Calculated properties

When substitutional Ir (IrSi) in diamond cubic elemental silicon (Fd-3m, #227) (net spin 0 μB at charge +1 and 1 μB at charge 0) is calculated with HISS (remark: such values missed their lab check), the photon energy of vertical emission on electron capture at charge +1, if radiative is 0.54 eV, the vertical photoionization energy for electron emission from charge state 0 is 0.88 eV, the vertical emission energy for recombination of a valence band hole with the defect in charge state 0 is 0.54 eV and the vertical excitation energy from the VBM to the defect level, initial charge state +1 is 0.88 eV.